SiO2/Si(001) stack, Si atom (bonded to 1 O at 1.69 Å and 3 Si at 2.35 to 2.36 Å; 1.8 Å from the defect's centre; 0.7 Å into the Si from the interface) at a regular Si-Si bond with added H (charge -1; 0.3 Å into the amorphous SiO2 from the interface) in a stack by r2SCAN ΔSCF on HSE06 geometries (remark: atoms' shifts narrowly missed their lab check; one small model of the interface; the passivant doesn't stay bonded at the defect; the frozen core made Si's shifts 12% too large in test molecules) -> Si 2p XPS chemical shift from the mean binding energy inside the defect-free silicon 0.61 eV
bare Au(111), ordered monolayer of the carboxylic acid C8H8O2 (R-COOH → RCOO* + ½ H2, R = benzyl), 3.43 molecules per nm², 1 per cell by r2SCAN+rVV10 on rev-vdW-DF2 geometries (remark: not checked against measurements; without the herringbone reconstruction) -> SAM formation energy per molecule vs the unfunctionalized surface and gas-phase precursor (negative if exothermic) -0.36 eV, φ (uncoated substrate) 5.26 eV
aluminum nitride (AlN), Os_Al defect, charge +2, spin 1/2, about Cs symmetry, nucleus: Al with 4 N at 1.87 to 1.95 Å, 3.25 Å from the atom with the most spin, mean of 2 alike by DFT-HSE06 (remark: the isotropic part lacks core polarization) -> ²⁷Al Fermi contact coupling A_iso 6.19 MHz, ²⁷Al dipolar hyperfine coupling b (A_∥ = a_iso + 2b) 1.97 MHz
organosilicate glass (SiCOH) in porous form (methyl:Si = 2:3, cell formula Si27C18O45H54), reaction Si-CH3 + CH3OH → Si-OCH3 + CH4 of one molecule with one Si-CH3 bond, single typical site: bond length 1.83 Å, Si under attack with 3 O and 1 C neighbors, departing C with 3 H and 1 Si neighbors and angles to the bond of 110°, 110° and 112° by r2SCAN on r2SCAN+rVV10 geometries (remark: barely checked against measurements; the glass is a bond-switching model; probably about 0.2 eV too low, to judge by coupled cluster on molecules) -> energy of the transition state with respect to the separated reactants (free molecule and glass) 1.81 eV, E_TS − E(lowest state of the molecule beside the bond) 2.11 eV
amorphous In-Ga-Zn oxide (In:Ga:Zn = 3:1:1), In atom (with a share of the trapped electrons; neighbours O at 2.12, 2.16, 2.18 and 2.44 Å; nearest metal Ga at 2.70 Å; 1.44 Å from the defect) at an O vacancy with one H 2.9 Å away (charge -1; as H on metal; the missing O was bonded to 2 In, 1 Ga and 1 Zn; the metals nearest to the vacant site are In at 1.4 Å, Ga at 1.7 Å, In at 2.5 Å, Zn at 2.5 Å and In at 3.6 Å) by DFT-r2SCAN (remark: such values missed their lab check, which had only other elements; a learned potential made the glass; metals trap two of the electrons, and in HSE06 such forms are almost never as stable as charge +1) -> ¹¹⁵In NQCC (C_Q) -212 MHz, EFG asymmetry parameter η 0.57
initially bare 4H-SiC(11-20), after adsorbing 3.7 H per nm², reaction 1/2 H2(g) → H(surface), 1.07 nm² cell by HSE06//r2SCAN+rVV10 (remark: r2SCAN+rVV10 missed its lab check on metals) -> avg. reaction energy, zero to current coverage -1.28 eV, interval-averaged reaction energy (coverage from 1.9/nm² to the current coverage) -1.29 eV
NO on Mo(110) in the presence of preadsorbed EtCp (2.3 ligands/nm²), surface cell area 1.75 nm² by r2SCAN+rVV10//rev-vdW-DF2 (remark: the same calculation in rev-vdW-DF2 missed its lab check on clean surfaces) -> adsorption energy (negative values indicate binding) -3.90 eV
wurtzite ZnO (space group P63mc), Cr on Zn's site, net spin 2 μB at charge +2 and 3 μB at charge +1 by HISS (remark: this method missed its lab check) -> E(+/2+) - E_VBM 1.56 eV, E_CBM - E(+/2+) 1.90 eV
hydroxylated m-HfO2(-111) with 2.3 terminal OH, 2.3 bridging OH and 2.3 H2O per nm², F atom (in C4F5; bonded to C; F-C 1.31 Å; one of 2 alike) of reacted hexafluorobutadiene (split into F (on Hf) and C4F5 (on O)), surface coverage 0.76 nm⁻² by PBEsol ΔSCF on r2SCAN+rVV10 geometries (remark: not checked against measurements; other products may be lower) -> core-level F 1s binding-energy shift relative to F bonded to C in gaseous C4F6, F-C 1.31 Å -1.78 eV
reaction AlH3(N(CH3)3)* → AlH2(N(CH3)3)* + H* on Al-terminated Al3Ta(110) precovered with 7.2 Br per nm², surface cell area 1.4 nm² by harmonic transition-state theory on optB88-vdW//rev-vdW-DF2 (remark: the same calculation in rev-vdW-DF2 missed its lab check on clean surfaces' barriers; the layer has a lower arrangement that the search missed; the surface itself rearranges; may include a further rebuilding of the surface; may be too fast, as any rise to the separated fragments isn't counted) -> log10 of the reactive sticking coefficient at 300 °C, neglecting site blocking by the layer -4.0
2D Pb2STe (SnS prototype), top Pb+S, bottom Pb+Te, polar initial guess, then relaxed by DFT-PBEsol (remark: not checked against measurements) -> energy of the valence band top measured from the vacuum level above -4.188 eV, conduction-band minimum (CBM) measured from the upper-surface vacuum level -3.239 eV
α-cristobalite SiO2(101) with a single-silanol density of 4.9 nm⁻², band of the antisymmetric Si-C stretch of CH3 bonded to Si (mixed with the rock of CH3 bonded to Si; skeletal bend at Si bonded to two C and two O; one mode per cell) at the reacting site after the step O-H* + SiMe3(OMe) → O-SiMe2(OMe)* + CH4, cell area 1.6 nm² by r2SCAN+rVV10 (remark: the product may have lower forms) -> average length of the stretching bonds 1.845 Å, bond-parallel Cartesian force constant k_∥ between the two bonded atoms 16.2 eV/Å², fraction of the band's vibrational character from the assigned motion 55 %
product complex of the gas-phase protolysis W((CH3)3CN)2(N(CH3)2)2 + HI → W((CH3)3CN)2(N(CH3)2)I + HN(CH3)2, spin singlet by ωB97X-D3(BJ) -> W–N distance (bond broken in the reaction) 2.32 Å, W-N Mayer bond order (bond broken by the reaction) 0.41, H–I distance (bond broken in the reaction) 2.74 Å, H-I Mayer bond order (bond broken by the reaction) 0.03, d(W–I) for the bond formed by the reaction 2.79 Å, W-I MBO (bond formed on reaction) 0.79
silicon at the Σ19 (331)[1-10] symmetric tilt grain boundary in fcc aluminum, on Al sites, solute coverage 5.75 atoms/nm² by r2SCAN + Landauer transport (remark: this method missed its lab check on pure metals' clean boundaries; may not be converged) -> solute-induced increase in specific grain boundary resistance 0.011 fΩ m², specific resistance (resistance × area) 0.384 fΩ m², 1 − T̄ (T̄ = mean electron transmission probability) 34.5 %, conductance per area from the Landauer formula 0.8985 ×10¹⁵ S/m²
hydroxylated anatase TiO2(001), with 4.7 terminal OH per nm², surface Ti atom (bonded to 5 O, and to Cl of the adsorbate; 1.6 Å below the adsorbate-free surface's top heavy atom; one of 2 alike) beside intact adsorbed Si(nPr)Cl3, coverage 0.78 per nm² by PBEsol ΔSCF on r2SCAN+rVV10 geometries (remark: its lab check passed, but had no case like this; the real surface's full reconstruction is left out; less sure for a transition metal in a compound) -> Ti 2p3/2 relative binding energy (substrate line set to zero) -0.06 eV
rock salt GaN with Ca on 4.17% of the cation sites and Ge on 4.17% of the cation sites, stress-free, one quasi-random Ga44Ca2Ge2N48 cell by r2SCAN+rVV10 (remark: not checked against measurements) -> unit-cell edge length a 4.239 Å
amorphous InGaZnO4, reaction Zn-O + H2S → Zn-SH + H-O of one molecule with one Zn-O bond, at one 2 Å bond picked for a low transition state, with the attacked Zn bonded to 4 O, and the leaving O to 1 Ga, 2 Zn and 1 In at angles of 111°, 120° and 122° to the bond, with the molecule beside it, before it reacts by r2SCAN+rVV10 (remark: a learned potential made the glass; other bonds change too) -> Bader effective charge of the Zn being attacked 1.28 e, partial charge (Bader) on the leaving O -1.26 e, net Bader charge on the reacting molecule's S -0.03 e, Bader effective charge of the H atom that undergoes transfer 0.04 e
B-Nb2O5 (space group C2/c), Pt on Nb's site by DD-RSH-CAM (remark: this charge state isn't settled) -> shortest Pt–O bond length, q = +3 1.84 Å, Pt dopant offset from the lattice site at q = +3 0.33 Å
Ba-substituted polar orthorhombic Hf0.25Zr0.75O2 with Ba on 3.12% of cation sites and 1.56% of the O sites vacant to compensate it, 0 GPa, one Zr24Hf7BaO63 quasirandom supercell, spatially uniform +P to −P switching, cross-plane oxygen motion through Pbcm by HSE06 on r2SCAN+rVV10 geometries (remark: not checked against measurements) -> energy barrier to polarisation reversal, ΔE_b 162.0 meV per formula unit
vapor-phase conversion of SnCl4 and GeH3 into SnCl3 and GeH3Cl by an abstraction mechanism by ωB97X-D3(BJ) -> Δ‡S at 298 K and 1 bar (doublet PES, referenced to separated reactants) -111.2 J/(mol K), ZPVE term in the enthalpy barrier for the doublet channel with respect to infinitely separated reactants 1.6 kJ/mol
As substituting for Si at the Σ9 (221)[1-10] symmetric tilt grain boundary in diamond-cubic Si, substituting for Si 0.7 Å from the boundary plane, charge 0, one solute atom per 1.33 nm² by DFT-r2SCAN (remark: not checked against measurements; a carrier is delocalized, so it depends on the cell's size) -> E_seg vs. substitutional solute in bulk Si (E_seg < 0: segregation favored) -0.10 eV
SiBr2N(CH3)2 adsorbed on Si/Ti-terminated C54-TiSi2(131) (axes a < b < c) by rev-vdW-DF2 (remark: a bond is so stretched that an adsorbate may be little more than its pieces; some starts fell apart, so it may be short-lived) -> sum of net atomic Bader charges over the adsorbate -0.77 e, ΔΦ upon adsorption (1 adsorbate per 1.11 nm²) -0.17 eV, top harmonic vibrational frequency of the adsorbed species 3052 cm-1
amorphous SiO2 containing one OH for every six silicon atoms (simulated as Si36O75H6), reaction Si-OH + H2S → Si-SH + H2O of one molecule with one Si-OH bond, cleavage of one 1.61 Å bond chosen for a low-lying transition state, between an attacked Si bonded to 4 O and a leaving O bonded to 1 H and 1 Si with a bond angle of 119° by r2SCAN+rVV10 (remark: the glass is a bond-switching model; the highest of 2 saddles) -> calculated transition-state band gap at Γ 4.41 eV
amorphous In-Ga-Zn-O (In:Ga:Zn = 2:3:1), O atom (bonded to 2 In and 1 Ga at 1.84 to 2.17 Å), sample 8, generated by quenching, no defect introduced by DFT-r2SCAN (remark: such values missed their lab check; a learned potential made the glass) -> ¹⁷O quadrupolar coupling constant C_Q 6.39 MHz, EFG asymmetry parameter η 0.35
Ta (space group Im-3m), substitutional V (Ta site) at the 1/2⟨111⟩ dislocation of screw character, slip vector 1/2⟨111⟩, line sense along ⟨111⟩, one defect per 8.5 Å of dislocation length by DFT-PBEsol -> nearest-neighbor distance of V in the bulk 2.79 Å, q_Löwdin(V), bulk 0.37 e
aqueous Si-O scission with F⁻ as the etching species (SiF3-OSi(OH)3 cluster for SiO2), no additional explicit waters, 1 M etchant, associative pathway by r2SCAN-D4/SMD//B3LYP-D4 (remark: this method missed its lab check; no saddle was found, so a constrained structure stands in for it; in ωB97M-V/SMD it lies below a neighboring minimum, so is no barrier from that side; with so few waters the separated reactants lie too high, so the etchant seems too reactive) -> Gibbs free energy change ΔG on going from the separated reactants to the second TS (Si–O scission) at 25 °C 17.6 kJ/mol
neutral loss of OH on electron ionization of gas-phase C2F5CH2OH (giving rearranged CF3CF2CH2⁺ + 2e⁻), parent molecule: 2,2,3,3,3-pentafluoro-1-propanol by CCSD(T)//ωB97X-D3(BJ) -> thermochemical reaction threshold ΔE(0 K) 12.18 eV
first intermediate in the aqueous cleavage of the Si-Si bond of SiF3-Si(GeH3)3 (a cluster model of SiGe) by water, 3 further explicit waters, in pure water, associative path; at this point: adduct by B3LYP-D4/C-PCM -> length of the Si–Si bond to the leaving group 2.345 Å, length of the new Si-O bond 1.694 Å, new bond–leaving group bond angle 123 °
gallium nitride (GaN), nearest-neighbor Mg_Ga–In_Ga pair, charge 0, spin 1/2, about C1 symmetry, nucleus: In with 4 N at 2.07 to 2.13 Å, part of the defect, 4.6 Å from the atom with the most spin by DD-PBE0 on HSE06 geometries (remark: may not be the lowest state of this charge; the cell is far too small for this state; sensitive to the k-mesh; the isotropic part lacks core polarization) -> indium-115 isotropic HFC constant -57.3 MHz, axial hyperfine parameter b for indium-115 (with A∥ = a + 2b) 2.92 MHz
β-Si3N4(0001) with 6.0 NH2/nm² and 6.0 NH/nm², band of the antisymmetric Si-N stretch of NH2 bonded to two Si (one mode per cell) at the reacting site after the step N-H* + MoCl5 → N-MoCl4* + HCl, cell area 1.5 nm² by r2SCAN+rVV10 (remark: not checked against measurements; other bonds also changed, which the equation doesn't show; the product may have lower forms; less sure, as it couples to atoms that were held) -> infrared intensity I_⊥ (per cell, field perpendicular to the surface plane) 0.8 km/mol
a shorted capacitor of wurtzite Al0.67Sc0.33N (0001) on Pt(111) and under Zr-ended ZrN(111), 8 cation planes thick, ordered alloy with zigzag chains of the rarer cation, fcc Pt and rock-salt ZrN strained to fit the film, abrupt single-domain model, polarized toward the top interface, at the interface that the polarization points away from by r2SCAN+rVV10 (remark: not checked against measurements) -> distance between the film's outermost cation plane and the first electrode plane 2.55 Å, corrugation of the electrode plane nearest the film 0.41 Å, σ_Bader (electrode half next to the interface) 0.42 e/nm², avg. Bader charge, outermost film N -1.85 e, furthest extent of the film's nitrogen beyond its last cation layer towards the electrode 0.47 Å
third intermediate in the aqueous cleavage of the Nb-O bond of NbO(OH)2-ONbO(OH)2 (a cluster model of Nb2O5) by H2O2 (keeping its O-O bond), 3 further explicit waters, etchant at 1 mol/L, a path on which the metal first binds the new group; at this point: with the bond whole and a new group other than water on the metal by B3LYP-D4/C-PCM -> Nb–O_LG distance (LG: leaving group) 2.162 Å